DFT results

FeAuB₈ (space group C2/m); revPBE (remark: doubtful); electronic density of states near the Fermi level (within about 0.2 eV): 0.304 states/eV per atom
ZrTaTi₂Si₄ (space group Pmmm); PBE; electronic density of states near the Fermi level (within about 0.2 eV): 0.596 states/eV per atom
Ta₂NbC₃ (space group I4/mmm), [100], [001] shear strain component = +3%; PW91; electronic density of states near the Fermi level (within about 0.2 eV): 0.288 states/eV per atom
CoPd (space group P6̄m2), uniaxial strain ∥ [112̄0]: +2.4%, transverse dimensions constant; RPBE; electronic density of states near the Fermi level (within about 0.2 eV): 1.022 states/eV per atom; average Fermi velocity: 3.306 10⁵ m/s; spin polarization ratio near the Fermi energy: -73.59 %; largest atomic spin magnetic moment: 1.981 μ_B [observed: unstrained CoPd (phase not stated): ordered moment 1.97 μB (for Co, neutron diffraction)]
AuAg (space group Pm3̄m); PBE; electronic density of states near the Fermi level (within about 0.2 eV): 0.287 states/eV per atom; average Fermi velocity: 12.91 10⁵ m/s; energy difference ΔE with respect to the R3̄m phase: 11.74 meV atom⁻¹
rock-salt VN (space group Fm-3m); SCAN; electronic density of states near the Fermi level (within about 0.2 eV): 0.796 states/eV per atom; average Fermi velocity: 4.474 10⁵ m/s
TaSe2, sheet; PBE+rVV10L; electronic density of states near the Fermi level (within about 0.2 eV): 0.808 states/eV per atom
YHf₂Ta (space group Pmm2); PBE; electronic density of states near the Fermi level (within about 0.2 eV): 0.974 states/eV per atom; average Fermi velocity: 2.736 10⁵ m/s
ZrTiPt₂Si₄ (space group Pm); PW91; electronic density of states near the Fermi level (within about 0.2 eV): 0.358 states/eV per atom
CoCu (space group P6̄m2); PBE; electronic density of states near the Fermi level (within about 0.2 eV): 0.980 states/eV per atom; average Fermi velocity: 3.212 10⁵ m/s; spin polarization ratio near the Fermi energy: -65.57 %; largest atomic spin magnetic moment: 1.590 μ_B
W₄Ta (space group R3̄m); LDA; electronic density of states near the Fermi level (within about 0.2 eV): 0.391 states/eV per atom
Fe₄CoPt₅ (space group P4/mmm), uniaxial strain ∥ [100]: -2.25%, transverse dimensions constant; PBEsol; electronic density of states near the Fermi level (within about 0.2 eV): 0.730 states/eV per atom; spin polarization ratio near the Fermi energy: -38.88 %; largest atomic spin magnetic moment: 2.832 μ_B; uniaxial stress (tension positive): -11.88 GPa
NiO₂ (space group Cmcm); r2SCAN+rVV10; electronic density of states near the Fermi level (within about 0.2 eV): 0.496 states/eV per atom
ZrNbC₂ (space group R3̄m); r2SCAN; electronic density of states near the Fermi level (within about 0.2 eV): 0.308 states/eV per atom; average Fermi velocity: 6.585 10⁵ m/s
ZrW₂ (space group Fd3̄m), (001) in-plane biaxial strain of -3.6%; LDA; electronic density of states near the Fermi level (within about 0.2 eV): 0.483 states/eV per atom
NbWS₂Se₂ (space group P3m1), (0001) in-plane biaxial strain of +3%; r2SCAN; electronic density of states near the Fermi level (within about 0.2 eV): 0.482 states/eV per atom
TiCr₃Al₂C₂ (space group P3m1); PBEsol; electronic density of states near the Fermi level (within about 0.2 eV): 0.591 states/eV per atom
K (space group Fm3̄m); SCAN; electronic density of states near the Fermi level (within about 0.2 eV): 0.730 states/eV per atom; average Fermi velocity: 8.552 10⁵ m/s
cubic SrNbO₃; PW91 (remark: doubtful); electronic density of states near the Fermi level (within about 0.2 eV): 0.252 states/eV per atom
BAs (space group P6₃/mmc); PBEsol; electronic density of states near the Fermi level (within about 0.2 eV): 0.310 states/eV per atom; average Fermi velocity: 11.33 10⁵ m/s; total energy per atom referenced to the zinc-blende (B3) structure: 943.0 meV atom⁻¹
SbGaSe₂Te (space group Cm), ε_biax = -1.5% in the (100) plane, all other strains zero; PBE+D3(BJ); electronic density of states near the Fermi level (within about 0.2 eV): 0.328 states/eV per atom; strain-induced change in total energy: 4.113 meV atom⁻¹; average in-plane normal stress (+ tensile, − compressive): -1.721 GPa
TiRe (space group Cmmm); LDA; electronic density of states near the Fermi level (within about 0.2 eV): 0.935 states/eV per atom; average Fermi velocity: 4.804 10⁵ m/s
TaSnS₃Se, 2D slab, biaxial in-plane strain ε = +2%; LDA; electronic density of states near the Fermi level (within about 0.2 eV): 0.364 states/eV per atom; strain-induced change in total energy: 6.819 meV atom⁻¹; avg. in-plane σ2D (tension > 0): 1.394 N/m
YbSnWO₆ (space group P4mm); PBEsol (remark: 4f levels left out); electronic density of states near the Fermi level (within about 0.2 eV): 0.701 states/eV per atom
TaWMoP₃ (space group Amm2); WC; electronic density of states near the Fermi level (within about 0.2 eV): 0.417 states/eV per atom
β-NiMn; LDA; electronic density of states near the Fermi level (within about 0.2 eV): 0.930 states/eV per atom; average Fermi velocity: 3.066 10⁵ m/s; spin polarization ratio near the Fermi energy: -46.34 %; largest atomic spin magnetic moment: 3.180 μ_B
HfNi2Si2 (space group I4/mmm); PBEsol; electronic density of states near the Fermi level (within about 0.2 eV): 0.516 states/eV per atom
Al₆SiGe (space group P6̄m2), +1.5% uniaxial strain parallel to [11̄00]; LAK (remark: doubtful: the k-mesh, or the interpolation on it, may be too coarse); electronic density of states near the Fermi level (within about 0.2 eV): 0.427 states/eV per atom
B2 TaMo, [001], [110] shear strain component = +3.6%; PBEsol; electronic density of states near the Fermi level (within about 0.2 eV): 0.586 states/eV per atom; average Fermi velocity: 7.979 10⁵ m/s; shear stress: 2.135 GPa
D022 VNi₃, +1% uniaxial strain parallel to [001]; LDA; electronic density of states near the Fermi level (within about 0.2 eV): 0.668 states/eV per atom; average Fermi velocity: 2.741 10⁵ m/s
SnCdTe₂ (space group R3̄m), under an applied pressure of 3 GPa; PBE; electronic density of states near the Fermi level (within about 0.2 eV): 0.277 states/eV per atom; average Fermi velocity: 7.027 10⁵ m/s
Nb (space group Fm-3m); PBE; electronic density of states near the Fermi level (within about 0.2 eV): 1.516 states/eV per atom; average Fermi velocity: 4.925 10⁵ m/s